DFT results

Crystal	Symmetry	Case	Method	Atomic volume [A^3/atom]
InPSSe3	P1	-	r²SCAN-L	27.8
Nb₁₁Os	#71	P = 12 GPa	HSE06	16.4